Simulation summary

With r2SCAN+rVV10, we obtain for a Cl atom (bonded to Ge) of intact adsorbed GeCl4 on pristine (010) facet of Pnma NiSi (smallest lattice constant b) (adsorption density 0.89 nm⁻²) (remark: the thin slab distorts; the surface is metastable, as it has a lower form; partly dissociated, with a bond stretched by over 18%; at best metastable, as a reacted form is lower) a chlorine–germanium bond length of 2.15 Å and a height above the topmost non-hydrogen atom of the adsorbate-free surface of 4.3 Å.